Compound	Symmetry	Functional	Bulk modulus B [GPa]
intermetallic Ir3Pd	Pmmn, No. 59	DFT (PBEsol)	333